{"compound": "decomposition of chemisorbed or physisorbed CH2CH to surface-bound C2H2 and H on Al/Co-terminated CoAl(110)", "method": "r2SCAN+rVV10//rev-vdW-DF2", "remark": "the same calculation in rev-vdW-DF2 missed its lab check; the slab's lower magnetic state isn't used", "barrier height from the adsorbed reactant to the transition state [eV]": 0.49}
{"compound": "perovskite CaTiO3", "system": "(001) film at +3% biaxial strain, space group Pmn21, pseudocubic axes a ≤ b", "method": "PBEsol on r2SCAN+rVV10 geometries", "remark": "this method missed its lab check", "electronic contribution to the permittivity along a": 5.55, "clamped-ion permittivity along the b axis": 5.55, "high-frequency dielectric constant along c": 5.97}
{"compound": "α-quartz SiO2(0001) with 9.7 geminal silanols per nm²", "system": "surface O atom (bonded to H and Si, and to Mo of the adsorbate; donating an H bond to O; 0.2 Å above the adsorbate-free surface's top heavy atom) beside intact adsorbed MoOCl4, coverage 0.70 per nm²", "method": "r2SCAN on r2SCAN+rVV10 geometries", "Q_Bader of O (ground state) [e]": -1.49, "final-state partial charge on O from Bader analysis, including the charge of the core hole [e]": -0.91}
{"compound": "amorphous In-Zn oxide (In:Zn = 1:3)", "system": "Zn atom (bonded to 4 O; 2.98 Å from the defect) at an O vacancy holding two H (charge 0; as two H on metals; the missing O was bonded to 3 In and 1 Zn; nearest metals In at 2.1 Å, Zn at 2.1 Å, In at 2.2 Å, In at 2.6 Å and Zn at 2.9 Å)", "method": "HSE06 on r2SCAN geometries", "remark": "such values missed their lab check; a learned potential made the glass", "electric quadrupole interaction constant C_Q(⁶⁷Zn) [MHz]": 13.7}
{"compound": "amorphous Al2O3 with 7.2 OH per nm²", "system": "trimethylgallium adsorbed, 1.11 nm² cell", "method": "transition-state theory on rev-vdW-DF2//r2SCAN+rVV10", "remark": "not checked against measurements; includes a surface proton's move; one patch of a glass that a learned potential made; the slab has a lower form", "molecular desorption activation energy from the local Arrhenius slope at 250 °C [eV]": 0.94, "log10 of the first-order rate constant for molecular desorption in s⁻¹ at 150 °C": 7.1, "log10 of the first-order rate constant for molecular desorption in s⁻¹ at 250 °C": 9.3, "log10 of the first-order rate constant for molecular desorption in s⁻¹ at 350 °C": 10.7, "log10 of the first-order rate constant for molecular desorption in s⁻¹ at 450 °C": 11.7}
{"compound": "detachment of CH2CHCH from surface-bound Ru(CH2CHCH), with both CH2CHCH and Ru staying adsorbed, on Ru(0001)", "method": "r2SCAN+rVV10//rev-vdW-DF2", "remark": "this method puts whole depositions too far uphill", "reaction energy at infinite separation of the adsorbed species [eV]": -0.19}
{"compound": "amorphous Si3N4 with NH2 and NH surface densities of 4.3 and 4.3 nm⁻², respectively", "system": "F atom (bonded to B; one of 3 alike) of intact adsorbed BF3, coverage 0.86 per nm²", "method": "PBEsol ΔSCF on r2SCAN+rVV10 geometries", "remark": "its lab check passed, but had no case like this; one small patch, and a learned potential made the glass; the surface is metastable, as it has a lower form", "F 1s core-level binding energy (CLBE, from the surface's pre-adsorption vacuum level, aligned to one measured peak) [eV]": 690.08}
{"compound": "InLu2Pd2", "space_group": "P4/mbm, #127", "system": "r2SCAN structure", "method": "LAK", "product of bulk resistivity and electron mean free path for current along a, with constant mean free path [×10⁻¹⁶ Ω m²]": 26.5, "ρλ along the c axis at constant λ [×10⁻¹⁶ Ω m²]": 15.8, "ρ0λ from the directionally averaged conductivity in the constant-mean-free-path approximation [×10⁻¹⁶ Ω m²]": 21.6}
{"compound": "Mo vacancy on Al-terminated C2/m Al8Mo3(100)", "system": "ideal cut, lowest-energy termination, cell with β = 101°", "method": "DFT-PBEsol", "remark": "the same calculation in r2SCAN missed its lab check on pure metals' adatoms; a lower path may exist", "activation energy for migration along [0-10] [eV]": 2.30, "sum of formation and migration energies for diffusion along [0-10], stoichiometric composition at 300 °C [eV]": 2.70}
{"compound": "the reaction SiH2Cl2* → SiHCl2* + H* on Cu(111)", "method": "optB88-vdW//rev-vdW-DF2", "remark": "the same calculation in rev-vdW-DF2 missed its lab check", "barrier height from the adsorbed reactant to the transition state [eV]": 0.05, "Ea,app (from the gas-phase reactant) [eV]": -0.31}
{"compound": "gas-phase reaction Mg(NEtMe)2 → MgH(NEtMe) + MeN=CHMe", "method": "ωB97M-V//PBE0-D3(BJ) in PySCF", "remark": "not checked against measurements", "enthalpy change of the reaction at 298 K [kJ mol⁻¹]": 119.7}
{"compound": "bilayer of α-In2Se3-type Ga2Se3 (fourfold side down) on α-In2Se3-type Ga2Se3 (fourfold side up) sliding from AcBbA BcCaB to AcBbA CaAbC stacking", "system": "sites lettered from the bottom, anions in capitals", "method": "DFT (LDA)", "remark": "not checked against measurements", "a (fixed at the monolayer value) [angstrom]": 3.736, "Δ(V_vac,top − V_vac,bottom) [mV]": 57.4, "2D switchable OOP polarization (half the absolute change in dipole moment per area) [pC/m]": 0.254, "maximum interlayer shear stress [MPa]": 301, "monolayer C11^2D [N/m]": 96.1, "monolayer C12^2D [N/m]": 38.0}